[HSE06 on r2SCAN geometries] InGaZnO₄ (amorphous, low density, 4.75 g/cm³), O atom (bonded to 3 In and 1 Ga; 3.59 Å from the defect) at interstitial H (charge -1; as a hydroxyl; nearest metals In at 2.7 Å, In at 2.8 Å, In at 2.8 Å, Ga at 2.8 Å and Ga at 2.9 Å) (remark: such values missed their lab check; a learned potential made the glass; it may ionize in a larger cell; metals trap two of the electrons, and in HSE06 such forms are almost never as stable as charge +1; includes a lasting rearrangement of the glass; the sign means little, as η is near 1): ¹⁷O quadrupole coupling constant (C_Q) = -0.83 MHz
[DFT-r2SCAN] non-crystalline In–Ga–Zn oxide with [In]:[Ga]:[Zn] = 3:1:2, O atom (bonded to 3 In and 1 Zn; 2.97 Å from the defect) at an O vacancy (charge +2; the missing O was bonded to 2 In and 1 Ga; nearest metals Ga at 2.4 Å, In at 2.6 Å, Ga at 3.2 Å, In at 3.3 Å and Zn at 3.4 Å) (remark: such values missed their lab check; a learned potential made the glass): ¹⁷O quadrupole coupling constant (C_Q) = -2.86 MHz, quadrupolar asymmetry parameter ηQ = 0.25
[DFT-r2SCAN] amorphous In₂O₃, O atom (bonded to 4 In; 2.88 Å from the defect) at an O vacancy holding one H (charge +1; as H on metal; the missing O was bonded to 3 In; nearest metals In at 2.3 Å, In at 2.7 Å, In at 2.8 Å, In at 2.8 Å and In at 3.6 Å) (remark: such values missed their lab check; a learned potential made the glass): ¹⁷O quadrupole coupling constant (C_Q) = -2.19 MHz, quadrupolar asymmetry parameter ηQ = 0.73